Simulation summary

compound  symmetry  system  functional  remark  ⁷⁵As isotropic hfcc [MHz]  ⁷⁵As anisotropic hyperfine constant b (A∥ = a + 2b) [MHz]
zincblende gallium(III) arsenide  F-43m  Vac_{As} center, charge +2, spin 1/2, about C3v symmetry, nucleus: As with 4 Ga at 2.41 to 2.48 Å, 2.41 Å from the atom with the most spin, mean of 3 alike  HSE06  this charge is never the stable one; the isotropic part lacks core polarization; in a test radical the isotropic part was over 25% off the all-electron value  1.07  5.49